Task: estimate the r²SCAN on r²SCAN+rVV10 geometries result for a C atom (in a molecule with no bond to the surface; bonded to 2 H and 2 C) of intact adsorbed (2,4-dimethylpentadienyl)(ethylcyclopentadienyl)ruthenium on α-cristobalite SiO2(101) slab with single (Q3) silanols at a coverage of 4.9 nm⁻² (at a coverage of 0.61/nm²).
Answer: Bader charge of C (ground state) 0.17 e, Bader charge of C (with the core hole, counting its charge) -1.10 e and adsorbate's gain of Bader electrons with the core hole (which overstates the charge transfer) 0.05